Compound	Symmetry	Case	Theory	Result	lab value
CdSc₃N	Pm-3m	-	r²SCAN	lattice constant a 4.455 Å; density 4.909 g/cm³; mean distance to the nearest neighbour 2.412 Å	-
Cu3Au-type TiIr₃	-	at a pressure of 20 GPa	r²SCAN	lattice constant a 3.781 Å; density 19.19 g/cm³; mean distance to the nearest neighbour 2.673 Å; shortest distance from Ti to its first shell of neighbours 2.673 Å; longest distance from Ti to its first shell of neighbours 2.673 Å; change in volume -5.354 %	TiIr3 (AuCu3 type, Pm-3m) at ambient pressure: a = 3.858 Å